Calculated properties

formula, case, theory, result
intermediate in the aqueous cleavage of the Si-C bond of Si(OH)3-CH(SiH3)2 (a cluster model of SiC or SiCO) by F⁻, "3 further explicit waters, etchant at 1 mol/L, associative path; at this point: adduct", ωB97M-V/SMD//B3LYP-D4, WBI of the Si–C bond to the leaving group 0.70; central Si atomic charge (IAO) 1.80 e; IAO charge on the leaving C -1.29 e; Wiberg bond index of the newly formed Si–F bond 0.39
the first transition state in the aqueous cleavage of the Si-C bond of Si(OH)F2-CH2SiH3 (a cluster model of SiC or SiCO) by OH⁻, "3 further explicit waters, etchant at 1 mol/L, associative path; at this point: Si-O forms and 2 H transfers", ωB97M-V/SMD//B3LYP-D4, "WBI of the Si–C bond to the leaving group 0.77; central Si atomic charge (IAO) 1.89 e; IAO charge on the leaving C -1.13 e; WBI(Si–O, forming) 0.26"
second transition state in the aqueous cleavage of the Si-C bond of Si(OH)3-CH2SiH3 (a cluster model of SiC or SiCO) by H3PO4, "3 further explicit waters, etchant at 1 mol/L, dissociative path; at this point: Si-C breaks and H transfer", ωB97M-V/SMD//B3LYP-D4, WBI of the Si–C bond to the leaving group 0.05; central Si atomic charge (IAO) 1.96 e; IAO charge on the leaving C -0.90 e
first transition state in the aqueous oxidation of the Si-C bond of Si(OSiH3)3-CH3 (a cluster model of a low-k organosilicate) by H2SO5, "3 further explicit waters, etchant at 1 mol/L, its parts already together, multistep oxidation; at this point: Si-O forms and 2 H transfers", ωB97M-V/SMD//B3LYP-D4, "WBI of the Si–C bond to the leaving group 0.84; central Si atomic charge (IAO) 1.79 e; IAO charge on the leaving C -0.90 e; WBI(Si–O, forming) 0.24"
first transition state in the aqueous cleavage of the Si-C bond of Si(OSiH3)3-CH3 (a cluster model of a low-k organosilicate) by F⁻, "3 further explicit waters, etchant at 1 mol/L, associative path; at this point: Si-F forms", ωB97M-V/SMD//B3LYP-D4, "WBI of the Si–C bond to the leaving group 0.81; central Si atomic charge (IAO) 1.79 e; IAO charge on the leaving C -0.91 e; WBI(Si–F, forming) 0.19"
first transition state in the aqueous cleavage of the Si-C bond of Si(OH)3-CH2Si(OH)3 (a cluster model of SiC or SiCO) by OH⁻, "3 further explicit waters, etchant at 1 mol/L, associative path; at this point: Si-O forms and H transfer", ωB97M-V/SMD//B3LYP-D4, "WBI of the Si–C bond to the leaving group 0.74; central Si atomic charge (IAO) 1.78 e; IAO charge on the leaving C -1.19 e; WBI(Si–O, forming) 0.38"
intermediate in the aqueous cleavage of the Si-C bond of Si(CH2SiH3)F2-CH2SiH3 (a cluster model of SiC or SiCO) by HF2⁻, "3 further explicit waters, etchant at 1 mol/L, associative path; at this point: adduct", ωB97M-V/SMD//B3LYP-D4, WBI of the Si–C bond to the leaving group 0.78; central Si atomic charge (IAO) 1.78 e; IAO charge on the leaving C -1.10 e
"first transition state in the aqueous cleavage of the Si-C bond of Si(OH)3-C≡CH (a cluster model of a low-k film, as made or after a plasma) by HF", "3 further explicit waters, etchant at 1 mol/L, associative path; at this point: Si-F forms and 2 H transfers", ωB97M-V/SMD//B3LYP-D4, "WBI of the Si–C bond to the leaving group 0.71; central Si atomic charge (IAO) 1.82 e; IAO charge on the leaving C -0.48 e; WBI(Si–F, forming) 0.25"
second transition state in the aqueous cleavage of the Si-C bond of SiF3-CH3 (a cluster model of a low-k organosilicate) by F⁻, "3 further explicit waters, etchant at 1 mol/L, associative path; at this point: Si-C breaks and H transfer", ωB97M-V/SMD//B3LYP-D4, WBI of the Si–C bond to the leaving group 0.36; central Si atomic charge (IAO) 1.97 e; IAO charge on the leaving C -0.91 e
first transition state in the aqueous cleavage of the Si-C bond of Si(CH2SiH3)2F-CH2SiH3 (a cluster model of SiC or SiCO) by F⁻, "3 further explicit waters, etchant at 1 mol/L, associative path; at this point: Si-F forms", ωB97M-V/SMD//B3LYP-D4, "WBI of the Si–C bond to the leaving group 0.82; central Si atomic charge (IAO) 1.59 e; IAO charge on the leaving C -1.08 e; WBI(Si–F, forming) 0.15"
"second transition state in the aqueous cleavage of the Si-C bond of Si(OH)3-CH=CH2 (a cluster model of a low-k film, as made or after a plasma) by HF", "3 further explicit waters, etchant at 1 mol/L, associative path; at this point: Si-C breaks and H transfer", ωB97M-V/SMD//B3LYP-D4, WBI of the Si–C bond to the leaving group 0.42; central Si atomic charge (IAO) 1.87 e; IAO charge on the leaving C -0.64 e
first transition state in the aqueous cleavage of the Si-C bond of SiF3-CH2SiH3 (a cluster model of SiC or SiCO) by HF, "3 further explicit waters, etchant at 1 mol/L, associative path; at this point: Si-F forms and H transfer", ωB97M-V/SMD//B3LYP-D4, "WBI of the Si–C bond to the leaving group 0.82; central Si atomic charge (IAO) 1.98 e; IAO charge on the leaving C -1.14 e; WBI(Si–F, forming) 0.16"